DFT results

Cu3AsS4 (#215)
functional: r2SCAN meta-GGA
remark: doubtful: the average over energy may be far from the value at the Fermi level itself, and can even change the other way
electronic DOS in a window of about ±0.4 eV centered on the Fermi energy: 0.356 states/eV per atom

hexagonal Pd2Ge (#189), Al(Pd) center (4-fold site), 16.7% Al doping
functional: DFT-LDA
electronic DOS in a window of about ±0.4 eV centered on the Fermi energy: 0.404 states/eV per atom